CsZnCdBO3Cl2 (space group R3) by HSE06 hybrid DFT (remark: doubtful: it includes the strain energy of another functional's geometry) -> energy of mixing from CsZn2BO3Cl2 and CsCd2BO3Cl2 in the R32 structure -0.650 meV/atom